Calculated properties

Compound & Symmetry & Case & Theory & Density of electronic states g(E) within roughly 0.4 eV on either side of the Fermi level [states/eV per atom] \\
\hline
face-centered cubic gold & - & ruthenium at a substitutional site (Ru$_\text{Au}$), 1 in 27 & vdW-DF3-opt1 & 0.443 \\
Ca$_2$Pt$_4$AgGa$_3$ & #115 & neutral gallium vacancy (V$_\text{Ga}$) (8-fold site), 30-atom cell & BLYP & 0.337 \\